Q: What does BEEF-vdW give for Ti$_2$IrRhNi$_2$Al$_2$ (P$\bar{4}$m2)?
A: The density of states N(E) averaged over approximately E$_F$ ± 0.4 eV is 0.837 states/eV per atom.

Q: What does r2SCAN give for a neutral S vacancy (next to 1 Ag and 3 Ni) in Ni6AgS8 (R-3) (30-atom cell)?
A: The density of states N(E) averaged over approximately E$_F$ ± 0.4 eV is 0.538 states/eV per atom.

Q: What does PBEsol give for neutral carbon at an interstitial site in FeRh$_2$S$_4$ (I4$_1$/amd) (28-atom simulation cell)?
A: The density of states N(E) averaged over approximately E$_F$ ± 0.4 eV is 0.534 states/eV per atom.

Task: estimate the HSE06 result for neutral tantalum on the copper site in TaPt$_9$Cu$_2$ (P4/mmm) (24-atom simulation cell).
Answer: density of states N(E) averaged over approximately E$_F$ ± 0.4 eV 0.526 states/eV per atom

Q: What does LDA give for nitrogen on the oxygen site (site 1 of 4) in Ba$_2$Ta$_5$O$_9$ (P4/mmm) (1/18 substitution)?
A: The density of states N(E) averaged over approximately E$_F$ ± 0.4 eV is 0.182 states/eV per atom.

Task: estimate the HISS result for Ag substituting for Rh (next to 6 Al and 3 U) in URhAl (P-62m) (1 in 9).
Answer: density of states N(E) averaged over approximately E$_F$ ± 0.4 eV 0.424 states/eV per atom, spin polarisation near the Fermi level 1.12 %, total spin moment m$_s$ of the cell 20.02 μB and max. atomic spin moment m$_s$ 1.987 μB

Task: estimate the PBEsol result for HfPd$_3$Ga$_2$ (P$\bar{3}$m1).
Answer: density of states N(E) averaged over approximately E$_F$ ± 0.4 eV 0.455 states/eV per atom

Task: estimate the optB88-vdW result for Ca$_3$Ir$_4$Si$_4$ (I$\bar{4}$2m).
Answer: density of states N(E) averaged over approximately E$_F$ ± 0.4 eV 0.389 states/eV per atom

Q: What does LDA give for Nb$_3$VCr$_2$Co$_2$ (I4mm)?
A: The density of states N(E) averaged over approximately E$_F$ ± 0.4 eV is 1.072 states/eV per atom.

Q: What does optB88-vdW give for IrSn$_2$ (Fm$\bar{3}$m)?
A: The density of states N(E) averaged over approximately E$_F$ ± 0.4 eV is 0.473 states/eV per atom.

Task: estimate the GAM result for a neutral vacancy on the silicon sublattice (site 2 of 2) in Y$_8$Si$_5$As (I$\bar{4}$) (28-atom simulation cell).
Answer: density of states N(E) averaged over approximately E$_F$ ± 0.4 eV 0.710 states/eV per atom

Q: What does HSE06 give for Ti3AuN (Cmcm)?
A: The density of states N(E) averaged over approximately E$_F$ ± 0.4 eV is 0.509 states/eV per atom.

Q: What does r2SCAN+SOC give for Hf substituting for Zr (site 2 of 3) in Zr5N2 (P-1) (1 in 20)?
A: The density of states N(E) averaged over approximately E$_F$ ± 0.4 eV is 0.626 states/eV per atom.

Task: estimate the PBEsol result for cadmium on the indium site (next to 4 Ag and 8 Ti) in Ti$_4$AgIn$_3$ (Fmmm) (1/12 substitution).
Answer: density of states N(E) averaged over approximately E$_F$ ± 0.4 eV 1.030 states/eV per atom

Task: estimate the PBEsol result for Si5C (P2/m).
Answer: density of states N(E) averaged over approximately E$_F$ ± 0.4 eV 0.144 states/eV per atom

Task: estimate the r2SCAN+SOC result for aluminum on the silicon site (site 1 of 4) in WMoSi$_4$C$_6$ (P3m1) (1/16 substitution).
Answer: density of states N(E) averaged over approximately E$_F$ ± 0.4 eV 0.272 states/eV per atom